DFT results

CsZn4As3 (P4/mmm) by DFT (r2SCAN) -> K_0 38 GPa